DFT results

With r²SCAN, we obtain for Ni on Si's site at the C core of the basal 90° Shockley partial in SiC in P63mc (4H polytype, Burgers vector 1/3⟨1-100⟩, line along ⟨11-20⟩, glide plane (0001), core structure: glide set, with the single-period reconstruction, one defect per 12.3 Å of line) a shortest interatomic distance from Ni in the bulk crystal (charge state -1) of 1.97 Å, a q_Löwdin(Ni), bulk, defect charge -1 of 1.12 e and a m_Hirshfeld(Ni) in the bulk, q = -1 of 1.58 Bohr magnetons.